Mg<sub>2</sub>SnSiN<sub>4</sub> (I-42m) was studied in LAK, where its average volume per atom equals 12 Å^3/atom.
InAlPAs (R3m) was studied in DFT-PBEsol, where its average volume per atom equals 24 Å^3/atom.
Within DFT (r2SCAN), CuSiPS (R3m) is found to have an average volume per atom of 18 Å^3/atom.
Mn<sub>2</sub>SnGe (I4mm) was studied in MACE-MPA-0 (machine-learned potential), where its average volume per atom equals 17 Å^3/atom.
Within hybrid DFT (HSE06), CaIrAlSn (Cmc2<sub>1</sub>) (at 2 GPa) is found to have an average volume per atom of 20 Å^3/atom.
Within hybrid DFT (HSE06), Mg<sub>3</sub>Cd<sub>2</sub>ZnTe<sub>6</sub> (P-4m2) (+0.5% [001] uniaxial strain) is found to have an average volume per atom of 33 Å^3/atom.
PtGe<sub>3</sub>SSe<sub>3</sub> (Cm) was studied in DFT (r2SCAN) (remark: doubtful: it relaxed to a cell whose proportions differ from the given one's by over 8%), where its average volume per atom equals 25 Å^3/atom.
PdAgCuS4 (Imma) (at 6 GPa) was studied in DFT (r2SCAN), where its average volume per atom equals 17 Å^3/atom.